With LAK on r2SCAN geometries, we obtain for an In atom (bonded to 6 O at 2.02 to 2.38 Å) in In-Ga-O in the amorphous phase (In:Ga at. ratio 3:1) (pristine, quenched model 8) (remark: such values missed their lab check, which had only other elements; a learned potential made the glass) a nuclear quadrupole interaction constant C_Q(¹¹⁵In) of -324 MHz.
With DFT-r2SCAN, we obtain for an In atom (bonded to 5 O; 3.39 Å from the defect) at an O vacancy holding one H (charge +1; as H on metal; the missing O was bonded to 3 In; nearest metals In at 2.0 Å, In at 2.3 Å, In at 2.3 Å, Zn at 3.0 Å and In at 3.4 Å) in In-Zn-O in the amorphous phase (In:Zn at. ratio 5:1) (remark: such values missed their lab check, which had only other elements; a learned potential made the glass) a nuclear quadrupole interaction constant C_Q(¹¹⁵In) of -128 MHz and an EFG asymmetry parameter η of 0.76.
Calculations on an In atom (neighbours O at 2.03, 2.15, 2.24, 2.35 and 2.53 Å; H at 1.88 Å; nearest metal Zn at 3.10 Å; 1.86 Å from the defect) at an O vacancy holding one H (charge +1; as H on metal; the missing O was bonded to 2 In and 1 Ga; nearest metals In at 1.9 Å, In at 2.1 Å, Ga at 2.8 Å, Zn at 3.3 Å and Ga at 3.4 Å) in amorphous In-Ga-Zn oxide (In:Ga:Zn = 1:3:2) with DFT-r2SCAN (remark: such values missed their lab check, which had only other elements; a learned potential made the glass) yield a nuclear quadrupole interaction constant C_Q(¹¹⁵In) of -268 MHz and an EFG asymmetry parameter η of 0.42.
Calculations on an In atom (neighbours O at 2.05, 2.13, 2.14, 2.17 and 2.26 Å; nearest metal Zn at 3.18 Å; 2.47 Å from the defect) at interstitial H (charge +1; as a hydroxyl; nearest metals In at 2.5 Å, In at 2.5 Å, In at 2.6 Å, In at 2.7 Å and In at 3.5 Å) in amorphous In-Zn oxide (In:Zn = 1:2) with DFT-r2SCAN (remark: such values missed their lab check, which had only other elements; a learned potential made the glass; includes a lasting rearrangement of the glass) yield a nuclear quadrupole interaction constant C_Q(¹¹⁵In) of 122 MHz and an EFG asymmetry parameter η of 0.76.
With r2SCAN with semicore states, we obtain for an In atom (bonded to 6 O at 2.07 to 2.32 Å) in In-Ga-Zn oxide (amorphous, 4:1:1 metal atomic ratio) (pristine, quenched model 7) (remark: such values missed their lab check, which had only other elements; a learned potential made the glass) a nuclear quadrupole interaction constant C_Q(¹¹⁵In) of 148 MHz.
Calculations on an In atom (bonded to 5 O; 2.43 Å from the defect) at interstitial H (charge -1; as a hydroxyl; nearest metals In at 2.4 Å, In at 2.7 Å, In at 2.7 Å, In at 3.0 Å and Ga at 3.2 Å) in In-Ga-Zn oxide (amorphous, 3:1:1 metal atomic ratio) with HSE06 on r2SCAN geometries (remark: such values missed their lab check, which had only other elements; a learned potential made the glass; the structure isn't a minimum in HSE06; it may ionize in a larger cell; metals trap two of the electrons, and in HSE06 such forms are almost never as stable as charge +1) yield a nuclear quadrupole interaction constant C_Q(¹¹⁵In) of -268 MHz.
Calculations on an In atom (bonded to 5 O; 3.63 Å from the defect) at an O vacancy (charge +2; the missing O was bonded to 4 In; nearest metals In at 2.2 Å, In at 2.3 Å, In at 2.4 Å, In at 2.8 Å and Zn at 3.2 Å) in In-Zn-O in the amorphous phase (In:Zn at. ratio 1:1) with LAK on r2SCAN geometries (remark: such values missed their lab check, which had only other elements; a learned potential made the glass) yield a nuclear quadrupole interaction constant C_Q(¹¹⁵In) of 313 MHz.
Calculations on an In atom (bonded to 6 O at 2.12 to 2.30 Å) (the higher in coupling of 2 such) in In-Ga-Zn oxide (amorphous, 2:1:3 metal atomic ratio) (pristine, quenched model 3) with LAK on r2SCAN geometries (remark: such values missed their lab check, which had only other elements; a learned potential made the glass) yield a nuclear quadrupole interaction constant C_Q(¹¹⁵In) of 220 MHz.
Calculations on an In atom (with a share of the trapped electrons; neighbours O at 2.13, 2.13, 2.21 and 2.27 Å; nearest metal In at 2.92 Å; 5.44 Å from the defect) at interstitial H (charge -1; as a hydroxyl; nearest metals In at 2.6 Å, In at 2.7 Å, In at 2.7 Å, In at 2.7 Å and In at 2.9 Å) in amorphous In2O3 with HSE06 on r2SCAN geometries (remark: such values missed their lab check, which had only other elements; a learned potential made the glass; it may ionize in a larger cell; metals trap two of the electrons, and in HSE06 such forms are almost never as stable as charge +1) yield a nuclear quadrupole interaction constant C_Q(¹¹⁵In) of -174 MHz and an EFG asymmetry parameter η of 0.52.
With DFT-r2SCAN, we obtain for an In atom (bonded to 5 O; 3.43 Å from the defect) at an O vacancy holding one H (charge +1; as H on metal; the missing O was bonded to 2 Ga and 1 Zn; nearest metals Ga at 1.7 Å, Zn at 2.1 Å, Ga at 2.8 Å, Zn at 2.9 Å and In at 3.4 Å) in In-Ga-Zn oxide (amorphous, 2:1:2 metal atomic ratio) (remark: such values missed their lab check, which had only other elements; a learned potential made the glass; includes a lasting rearrangement of the glass) a nuclear quadrupole interaction constant C_Q(¹¹⁵In) of 106 MHz and an EFG asymmetry parameter η of 0.12.
With LAK on r2SCAN geometries, we obtain for an In atom (bonded to 6 O at 2.11 to 2.44 Å) in In-Ga-Zn oxide (amorphous, 3:2:1 metal atomic ratio) (pristine, quenched model 5) (remark: such values missed their lab check, which had only other elements; a learned potential made the glass) a nuclear quadrupole interaction constant C_Q(¹¹⁵In) of 217 MHz.
Calculations on an In atom (bonded to 6 O; 3.99 Å from the defect) at interstitial H (charge -1; as H on metal; nearest metals In at 1.9 Å, In at 2.2 Å, Ga at 2.9 Å, Zn at 2.9 Å and In at 3.1 Å) in amorphous In-Ga-Zn oxide (In:Ga:Zn = 10:1:1) with LAK on r2SCAN geometries (remark: such values missed their lab check, which had only other elements; a learned potential made the glass; usually not the lowest form at this charge) yield a nuclear quadrupole interaction constant C_Q(¹¹⁵In) of -153 MHz.
With LAK on r2SCAN geometries, we obtain for an In atom (bonded to 6 O at 2.12 to 2.36 Å) in In-Ga-O in the amorphous phase (In:Ga at. ratio 1:2) (pristine, quenched model 6) (remark: such values missed their lab check, which had only other elements; a learned potential made the glass) a nuclear quadrupole interaction constant C_Q(¹¹⁵In) of -145 MHz.
With r2SCAN with semicore states, we obtain for an In atom (bonded to 6 O at 2.07 to 2.55 Å) in amorphous In-Ga oxide (In:Ga = 2:1) (defect-free, quenched sample 7) (remark: such values missed their lab check, which had only other elements; a learned potential made the glass) a nuclear quadrupole interaction constant C_Q(¹¹⁵In) of -297 MHz.
Calculations on an In atom (bonded to 6 O at 2.10 to 2.32 Å) in In-Zn-O in the amorphous phase (In:Zn at. ratio 1:5) (pristine, quenched model 6) with LAK on r2SCAN geometries (remark: such values missed their lab check, which had only other elements; a learned potential made the glass) yield a nuclear quadrupole interaction constant C_Q(¹¹⁵In) of 177 MHz.
Calculations on an In atom (bonded to 6 O at 2.09 to 2.35 Å) in amorphous In-Ga-Zn oxide (In:Ga:Zn = 5:1:6) (defect-free, quenched sample 5) with LAK on r2SCAN geometries (remark: such values missed their lab check, which had only other elements; a learned potential made the glass) yield a nuclear quadrupole interaction constant C_Q(¹¹⁵In) of -162 MHz.